SiN (P63/mmc) was studied in r²SCAN, where its magnetic moment equals 0.00 μB per atom.
Within r²SCAN, the Mn-Pd-Al compound Mn2Pd2Al (I4/mmm, tetragonal) is found to have a magnetic moment of 0.00 μB per atom.